First-principles data

[DFT-LDA] NaK3Rb2F6 [C2, no. 5] (remark: doubtful: it includes the strain energy of another functional's geometry): formation energy referenced to the Immm phases of RbNa2F3 and RbK2F3 = 12.74 meV atom⁻¹